DFT results

Calculations on Mg$_2$O$_7$Ta$_2$ (space group P$\bar{1}$, triclinic) with r2SCAN yield an elastic constant C$_{44}$ of 65.8 GPa, an elastic constant C$_{55}$ of 42.0 GPa, an elastic constant C$_{66}$ of 55.1 GPa, an elastic constant C$_{14}$ of 4.1 GPa, an elastic constant C$_{15}$ of -4.2 GPa and an elastic constant C$_{16}$ of 20.6 GPa.